SiH4_ads + F_ads → SiH3_ads + HF_ads on the Si termination of hexagonal MoSi2(10-11) by rev-vdW-DF2 (remark: this method missed its lab check) => barrier height from the separately adsorbed reactants 1.65 eV
unfunctionalized Cu2O(111), ordered monolayer of the phosphonic acid C6H7O3P (R-PO(OH)2 → RPO3H* + H*, R = phenyl, H* on a surface anion) by rev-vdW-DF2 (remark: not checked against measurements; a non-stoichiometric surface may be more stable; a small difference, which magnifies errors; at one density or more, not every molecule is bonded to the surface; at one density or more, protons moved, so the layer isn't quite the equation's product; at one density or more, includes a rearrangement of the surface) => differential reaction energy per molecule from 3.23 to 4.84 molecules/nm² (negative = favorable) -1.6 eV
amorphous-phase InGaZnO4, O atom (bonded to 1 In, 1 Ga and 1 Zn; 3.20 Å from the defect) at an O vacancy holding one H (charge +1; as H on metal; the missing O was bonded to 2 Ga and 1 Zn; nearest metals Ga at 1.8 Å, Zn at 2.0 Å, Ga at 2.8 Å, Zn at 3.2 Å and In at 3.3 Å) by LAK on r2SCAN geometries (remark: such values missed their lab check; a learned potential made the glass) => ¹⁷O quadrupolar coupling constant C_Q 3.95 MHz
4H-SiC in P63mc, interstitial H, 4H polytype, charge -1, no free-carrier scattering, 1e20 defects/cm³, 300 K, relaxation-time approximation by r2SCAN + T-matrix and Boltzmann transport (remark: this method missed its lab check on dopants that give free carriers; the defect's scattering is probably a little low) => phonon frequency at 50% cumulative lattice thermal conductivity 3.7 THz, phonon mean free path at 50% cumulative thermal conductivity 990 nm
gas-phase reaction TiMe3 → TiMe2 + Me by PBE0-D3(BJ) => reactant Ti-C distance to the leaving group 2.082 Å, total Wiberg-Mayer bond order to the dissociating ligand 0.86, compliance-based force constant of the bond that breaks 181 N/m, Q_Bader(L), L = leaving ligand, reactant geometry -0.55 e, D_e to unrelaxed fragments 307 kJ/mol
Si2 W1 in I4/mmm, slip by [100] on (011), interplanar spacing at the slip plane 0.99 Å, 2% biaxial compressive strain in the slip plane by RPBE on r2SCAN geometries (remark: not checked against measurements) => unstable stacking-fault energy, relaxed only along the normal 2031 mJ/m²
vitreous Si3N4, one Kr atom, diffusion bottleneck in one simulation cell, ring of 5 Si + 5 N, center 1.85 Å from the nearest unperturbed host atom, closest contact d(Kr–Si) = 2.23 Å by r2SCAN+rVV10 (remark: not checked against measurements; a learned potential made the glass; bonds of the glass change; a lower path may be missing) => energy barrier for permeation from the gas phase to the highest saddle point on the most favourable path through the glass 10.61 eV, activation energy for diffusion, from the most stable site to the top of the easiest path through the glass 7.03 eV, ZPE correction to the permeation barrier 0.04 eV
the aqueous cleavage of the Si-N bond of Si(OH)2F-NHSiH3 (a cluster model of silicon nitride) by HF2⁻, 3 further explicit waters, etchant at 1 mol/L, associative path by ωB97M-V/SMD//B3LYP-D4 (remark: this method missed its lab check) => ΔG of the reactant complex vs. separated reactants (25 °C) 9.3 kJ/mol, Gibbs free energy difference ΔG at 25 °C of transition state 1 (Si-F formation accompanied by H transfer) with respect to the sum of the isolated reactants 35.9 kJ/mol, relative Gibbs energy of intermediate 1 (adduct, 25 °C, separated reactants = 0) 4.2 kJ/mol, ΔG(separated reactants → TS2) at 25 °C with 2 H transfers in TS2 28.9 kJ/mol, Gibbs free energy change from the separated reactants to the second intermediate, an adduct, at 25 °C -9.3 kJ/mol, TS3 free energy vs. free reactants (Si-N bond rupture, 25 °C) -7.4 kJ/mol